At the hybrid DFT (HSE06) level, Sr2AgScO4 [P4/mmm, no. 123] shows a calculated electronic band gap of 3.15 eV.